## orthorhombic Ga₄ZrSc (Imm2), (010) face, 6.6-Å-thick slab
HSE12 results
electronic density of states near the Fermi level (within about 0.2 eV): 0.349 states/eV per atom

## orthorhombic Mo₂Nb₂Zr (Cmcm), (001) face, 7.0-Å-thick slab
r²SCAN+rVV10 results
electronic density of states near the Fermi level (within about 0.2 eV): 1.139 states/eV per atom

## Mn2VS4 (C2/m), (001) surface, 15.6 Å film
DFT (PBEsol) results
electronic density of states near the Fermi level (within about 0.2 eV): 0.748 states/eV per atom
spin polarization around the Fermi energy: -20.62 %
largest local spin magnetic moment μ_spin: 2.592 Bohr magnetons

## VMoP2 (P-3m1), (10-10) surface, 10.9 Å film
MS1 results
electronic density of states near the Fermi level (within about 0.2 eV): 0.615 states/eV per atom

## In₂Pd, (111) film, ~7 Å thick, outermost In replaced by Cd
rVV10 results
remark: doubtful
electronic density of states near the Fermi level (within about 0.2 eV): 0.480 states/eV per atom

## orthorhombic GaZr₂Y (Cmcm)
rMS-RPBEl results
electronic density of states near the Fermi level (within about 0.2 eV): 1.111 states/eV per atom

## HfSi, (001) film, thickness ≈ 8 Å
DFT-LDA results
electronic density of states near the Fermi level (within about 0.2 eV): 0.811 states/eV per atom

## orthorhombic W₂TaTi (Imm2)
r2SCAN meta-GGA results
electronic density of states near the Fermi level (within about 0.2 eV): 0.869 states/eV per atom
mean Fermi speed: 4.295 10⁵ m/s

## tetragonal Pt₈V (I4/mmm)
HSEsol results
electronic density of states near the Fermi level (within about 0.2 eV): 0.771 states/eV per atom

## NiAs-type ScTe (P6₃/mmc), (112̄0) face, 10.1-Å-thick slab
DFT (PBEsol) results
electronic density of states near the Fermi level (within about 0.2 eV): 0.871 states/eV per atom

## tetragonal La₂CaO₂ (I4/mmm), (100) face, 8.2-Å-thick slab
r2SCAN meta-GGA results
remark: doubtful
electronic density of states near the Fermi level (within about 0.2 eV): 0.689 states/eV per atom

## LaCa₄Se₅, (001) film, thickness ≈ 15 Å, indexed as {100} in the underlying cubic cell
HSEsol+SOC results
electronic density of states near the Fermi level (within about 0.2 eV): 0.128 states/eV per atom